Within DFT (r2SCAN), manganese cobalt rhodium germanide (MnCoRhGe) (F-43m) is found to have a mass per unit volume of 9.39 g/cm^3, an energy of cohesion of 4.74 eV atom⁻¹ and a total DOS at the Fermi energy of 0.27 per eV per atom.

Within DFT (PBE), RbSbCl6 (R-3) is found to have a mass per unit volume of 2.59 g/cm^3, an energy relative to competing phases of 12 meV atom⁻¹ and an energy of cohesion of 2.60 eV atom⁻¹.

the Gd-Ag-In compound Gd4Ag15In5 (Cm) was studied in DFT (r2SCAN), where its mass per unit volume equals 9.52 g/cm^3, its energy relative to competing phases equals 43 meV atom⁻¹, its energy of cohesion equals 3.18 eV atom⁻¹ and its total DOS at the Fermi energy equals 0.29 per eV per atom.

Within DFT (r2SCAN), Cs2AgCoF6 (Fm-3m) is found to have a mass per unit volume of 5.35 g/cm^3 and an energy of cohesion of 3.83 eV atom⁻¹.

Within r2SCAN+rVV10, PtI3Br (Cc) is found to have a mass per unit volume of 6.40 g/cm^3 and an energy of cohesion of 2.58 eV atom⁻¹.

lead lutetium selenide (PbLu2Se4) (P2/m) was studied in r2SCAN+rVV10, where its mass per unit volume equals 7.30 g/cm^3, its energy relative to competing phases equals 32 meV atom⁻¹ and its energy of cohesion equals 4.93 eV atom⁻¹. Experimentally, PbLu2Se4 (orthorhombic, Pnma) has a density of 7.8206 g/cm³ (calculated from X-ray cell).

NiAs-type VP was studied in DFT (PBE), where its mass per unit volume equals 5.10 g/cm^3, its energy relative to competing phases equals -41 meV atom⁻¹, its energy of cohesion equals 5.27 eV atom⁻¹ and its total DOS at the Fermi energy equals 0.65 per eV per atom. When VP (P63/mmc) is measured, the density is 4.7 g/cm³ (hexagonal).

anti-K2NiF4-type Ca4P2O was studied in DFT (r2SCAN), where its mass per unit volume equals 2.61 g/cm^3, its energy relative to competing phases equals -34 meV atom⁻¹ and its energy of cohesion equals 4.47 eV atom⁻¹.

cobalt manganese fluoride (Co2Mn3F10) (C2/m) was studied in PBE+U, where its mass per unit volume equals 3.82 g/cm^3.

molysite (FeCl3) (R-3) was studied in r2SCAN+rVV10, where its mass per unit volume equals 2.95 g/cm^3, its energy relative to competing phases equals -208 meV atom⁻¹ and its energy of cohesion equals 3.37 eV atom⁻¹. Experimentally, FeCl3 (R-3) has a density of 2.9 g/cm³ (given as specific gravity) and a cohesive energy of 1180.8 kJ/mol, or 3.0595 eV per atom (298 K).

Within DFT (r2SCAN), LaNi3Sn2 (P6/mmm) is found to have a mass per unit volume of 8.25 g/cm^3, an energy relative to competing phases of 190 meV atom⁻¹, an energy of cohesion of 4.36 eV atom⁻¹ and a total DOS at the Fermi energy of 0.78 per eV per atom.

Within r2SCAN+rVV10, cesium barium gold antimonide (CsBaAu3Sb2) (R-3m) is found to have a mass per unit volume of 7.96 g/cm^3 and an energy of cohesion of 3.47 eV atom⁻¹.

barium zinc tin selenide (BaZnSn2Se6) (P1) was studied in r2SCAN+rVV10, where its mass per unit volume equals 5.30 g/cm^3, its energy relative to competing phases equals 42 meV atom⁻¹ and its energy of cohesion equals 3.60 eV atom⁻¹.

barium lanthanum manganese telluride (BaLa2MnTe5) (I4/mcm) was studied in DFT (PBE), where its mass per unit volume equals 6.07 g/cm^3 and its energy of cohesion equals 4.23 eV atom⁻¹.

Within DFT (PBE), cesium bismuth fluoride (CsBiF6) (Fm-3m) is found to have a mass per unit volume of 2.95 g/cm^3, an energy relative to competing phases of 5 meV atom⁻¹ and an energy of cohesion of 3.50 eV atom⁻¹.

CaSb2Br2 (R-3m) was studied in r2SCAN+rVV10, where its mass per unit volume equals 4.31 g/cm^3, its energy relative to competing phases equals 40 meV atom⁻¹ and its energy of cohesion equals 3.49 eV atom⁻¹.

the La-Rh-Zn compound LaRhZn2 (Cmcm) was studied in DFT (PBE), where its mass per unit volume equals 7.76 g/cm^3, its energy relative to competing phases equals -13 meV atom⁻¹, its energy of cohesion equals 3.60 eV atom⁻¹ and its total DOS at the Fermi energy equals 0.55 per eV per atom.

Within DFT (r2SCAN), the Li-Y-Mg-Pt compound LiYMgPt (F-43m) is found to have a mass per unit volume of 6.82 g/cm^3, an energy relative to competing phases of 75 meV atom⁻¹, an energy of cohesion of 3.95 eV atom⁻¹ and a total DOS at the Fermi energy of 0.88 per eV per atom.

K3VO4 (I-43m) was studied in DFT (r2SCAN), where its mass per unit volume equals 2.76 g/cm^3 and its energy of cohesion equals 4.62 eV atom⁻¹.

Within DFT (PBE), potassium chromium selenide (KCrSe2) (R-3m) is found to have a mass per unit volume of 4.33 g/cm^3, an energy relative to competing phases of -29 meV atom⁻¹ and an energy of cohesion of 3.39 eV atom⁻¹.

AuTe2Cl (Cmcm) was studied in r2SCAN+rVV10, where its mass per unit volume equals 7.01 g/cm^3, its energy relative to competing phases equals 118 meV atom⁻¹ and its energy of cohesion equals 2.76 eV atom⁻¹.

LaCoNiSi2 (I-4m2) was studied in DFT (r2SCAN), where its mass per unit volume equals 6.37 g/cm^3, its energy relative to competing phases equals -13 meV atom⁻¹, its energy of cohesion equals 5.26 eV atom⁻¹ and its total DOS at the Fermi energy equals 0.45 per eV per atom.

Within DFT (PBE), the Y-Ni-In compound YNiIn2 (Cmcm) is found to have a mass per unit volume of 7.44 g/cm^3, an energy relative to competing phases of -14 meV atom⁻¹, an energy of cohesion of 3.85 eV atom⁻¹ and a total DOS at the Fermi energy of 0.46 per eV per atom.

KTl2OsO6 (C2/m) was studied in rev-vdW-DF2, where its mass per unit volume equals 6.52 g/cm^3, its energy relative to competing phases equals 85 meV atom⁻¹ and its total DOS at the Fermi energy equals 0.25 per eV per atom.

Within DFT (LDA), BaZn2(PO4)2 (P321) is found to have a mass per unit volume of 4.03 g/cm^3.

iron vanadium oxide (FeVO4) (I-4) was studied in r2SCAN+U, where its mass per unit volume equals 2.17 g/cm^3. When FeVO4 (P-1) is measured, the density is 3.68 g/cm³.

TlSrLaCuO5 (Aem2) was studied in DFT (r2SCAN), where its mass per unit volume equals 7.56 g/cm^3, its energy relative to competing phases equals 2 meV atom⁻¹ and its energy of cohesion equals 5.00 eV atom⁻¹.

Within r2SCAN+rVV10, Cs2LiScI6 (R-3m) is found to have a mass per unit volume of 4.52 g/cm^3, an energy relative to competing phases of -3 meV atom⁻¹ and an energy of cohesion of 3.21 eV atom⁻¹.

Within DFT (PBE), TbMgAg (P-62m) is found to have a mass per unit volume of 6.76 g/cm^3, an energy relative to competing phases of -39 meV atom⁻¹ and a total DOS at the Fermi energy of 0.81 per eV per atom.

Within DFT (r2SCAN), Ca2PdBe3 (R-3m) is found to have a mass per unit volume of 3.61 g/cm^3, an energy of cohesion of 3.29 eV atom⁻¹ and a total DOS at the Fermi energy of 0.56 per eV per atom.

Rb3Au3As2 (R-3m) was studied in DFT (PBE), where its mass per unit volume equals 6.49 g/cm^3, its energy relative to competing phases equals -105 meV atom⁻¹ and its energy of cohesion equals 2.67 eV atom⁻¹.

LiMgP (P63mc) was studied in DFT (r2SCAN), where its mass per unit volume equals 1.91 g/cm^3, its energy relative to competing phases equals 101 meV atom⁻¹ and its energy of cohesion equals 3.02 eV atom⁻¹.